Computed values

HSE06 on r2SCAN geometries run on amorphous InGaZnO4 (cooled at 270 K/ps), In atom (with a share of the trapped electrons; neighbours O at 2.14, 2.24, 2.25 and 2.48 Å; nearest metal In at 2.86 Å; 1.78 Å from the defect) at an O vacancy holding one H (charge -1; as H on metal; the missing O was bonded to 2 In and 1 Ga; nearest metals In at 1.8 Å, Ga at 2.1 Å, In at 2.4 Å, In at 3.5 Å and Ga at 3.5 Å) (remark: such values missed their lab check, which had only other elements; a learned potential made the glass; it may ionize in a larger cell; metals trap two of the electrons, and in HSE06 such forms are almost never as stable as charge +1) finished: quadrupole coupling C_Q of ¹¹⁵In = 310 MHz, field-gradient asymmetry η = 0.78